Calculated properties

Calculations on the bond-breaking step that turns adsorbed CH2OH into adsorbed HCHO plus hydrogen adatom on Al/Sc-terminated Al3Sc(111) with rev-vdW-DF2 (remark: this method missed its lab check) yield a forward barrier Ea,fwd, referenced to the adsorbed reactant of 0.57 eV.